Simulation summary

sapphire (alumina), Al vacancy adjacent to Zn at the Al position, charge -1, spin 3/2, about C1 symmetry, nucleus: Al with 6 O at 1.82 to 2.00 Å, 3.71 Å from the atom with the most spin, mean of 2 alike by r²SCAN on HSE06 geometries (remark: the ground state is unsure; the isotropic part lacks core polarization) => isotropic component of the aluminum-27 hyperfine interaction -7.08 MHz, axial part b of the aluminum-27 hyperfine interaction (A∥ = A$_{iso}$ + 2b) 0.40 MHz
wurtzite aluminum nitride, O at the N position adjacent to Li at the Al position, charge +1, spin 1, about Cs symmetry, nucleus: Al with 4 N at 1.87 to 1.89 Å, 1.89 Å from the atom with the most spin, mean of 2 alike, the higher in isotropic coupling's size of 2 such by HSE06 hybrid DFT (remark: the isotropic part lacks core polarization) => isotropic component of the aluminum-27 hyperfine interaction -13.4 MHz, axial part b of the aluminum-27 hyperfine interaction (A∥ = A$_{iso}$ + 2b) 0.46 MHz